First-principles data

Calculations on ordered ZnS0.5Se0.5 (space group P-4m2) (biaxial ε_∥ = +0.8%, (001) plane) with DFT-r2SCAN yield a lattice parameter along the a axis of 3.942 Å, a unit cell dimension c of 10.93 Å, a volumetric mass density of 4.726 g/cm3, an average nearest-neighbor distance ⟨d_NN⟩ of 2.388 Å, a minimum distance from S to its nearest neighbors of 2.357 Å and a longest S–neighbour distance in the first coordination sphere of 2.357 Å.